Cr5FeIr6 [Immm]; r²SCAN; largest spin moment within a sphere 3.04 μB
Nb4MnSi [P4/mcc]; r²SCAN; largest spin moment within a sphere 2.41 μB
tetragonal Al14Cr [No. 136]; r²SCAN; largest spin moment within a sphere 2.57 μB; best other order less best altermagnet -38 meV per magnetic atom
orthorhombic FeZr3 [No. 71]; r²SCAN; largest spin moment within a sphere 1.69 μB
orthorhombic Sn7Fe2La3 [No. 65]; r²SCAN; largest spin moment within a sphere 2.45 μB
monoclinic Fe3O10P2 [No. 14]; r2SCAN+U; largest spin moment within a sphere 3.92 μB; mean spin splitting in the top 1 eV of filled states 0.016 eV; mean spin splitting in the bottom 1 eV of empty states 0.007 eV; best other order less best altermagnet 0.3 meV per magnetic atom
tetragonal Ir5Cr3 [No. 139]; r²SCAN; largest spin moment within a sphere 2.64 μB
monoclinic ZnMn2(PO4)2·H2O [No. 14]; r2SCAN+U; largest spin moment within a sphere 4.27 μB; best other order less best altermagnet -2.8 meV per magnetic atom